Crystal & Space group & Case & Theory & Remark & Result \\
\hline
Y₃CuSe₆ & P1̄ & +2% uniaxial strain along [001] & r2SCAN meta-GGA & - & average DOS within approximately ±0.2 eV of the Fermi level 0.213 states/eV per atom; elastic strain energy 1.930 meV atom⁻¹; σ (uniaxial, tension positive) 1.045 GPa \\
As2O2Se & I4/mmm & - & MS0 & - & average DOS within approximately ±0.2 eV of the Fermi level 0.044 states/eV per atom \\
HfFeAs & P6̄2m & - & PBEsol+SOC & not the ground state & average DOS within approximately ±0.2 eV of the Fermi level 0.565 states/eV per atom; maximum local spin moment 1.133 μB; maximum absolute local orbital moment 0.043 μB \\
TaAu₅ & P4/mmm & - & optB88-vdW & - & average DOS within approximately ±0.2 eV of the Fermi level 0.468 states/eV per atom \\
YGe & F4̄3m & - & SCAN & - & average DOS within approximately ±0.2 eV of the Fermi level 1.918 states/eV per atom; Fermi velocity averaged over the Fermi surface 1.770 10⁵ m/s \\
LaCuAl₄Ge₂ & R3̄m & - & HSE06 hybrid DFT & - & average DOS within approximately ±0.2 eV of the Fermi level 0.159 states/eV per atom \\
TaS₂ & Fmm2 & - & rev-vdW-DF2 & - & average DOS within approximately ±0.2 eV of the Fermi level 0.782 states/eV per atom; Fermi velocity averaged over the Fermi surface 2.605 10⁵ m/s \\
ScHfCoNi & F4̄3m & - & DFT-LDA & - & average DOS within approximately ±0.2 eV of the Fermi level 0.858 states/eV per atom; Fermi velocity averaged over the Fermi surface 4.157 10⁵ m/s \\
Cu₃Ge & Pm3̄m & - & r2SCAN meta-GGA & - & average DOS within approximately ±0.2 eV of the Fermi level 0.296 states/eV per atom; Fermi velocity averaged over the Fermi surface 10.35 10⁵ m/s \\
Sc₅Bi₄S & I4/mmm & - & DFT (PBEsol) & - & average DOS within approximately ±0.2 eV of the Fermi level 0.318 states/eV per atom; isotropic shear modulus μ (Hill approximation) 35.66 GPa; polycrystalline Young's modulus (Hill) 90.94 GPa; single-crystal elastic constant C11 107.5 GPa; single-crystal elastic constant C12 65.38 GPa; single-crystal elastic constant C13 26.73 GPa \\
Mo3Ir2 & P4/mmm & - & r2SCAN meta-GGA & - & average DOS within approximately ±0.2 eV of the Fermi level 0.473 states/eV per atom \\
CsCl-type HfIr & - & - & vdW-DF-cx & - & average DOS within approximately ±0.2 eV of the Fermi level 0.878 states/eV per atom; Fermi velocity averaged over the Fermi surface 5.959 10⁵ m/s \\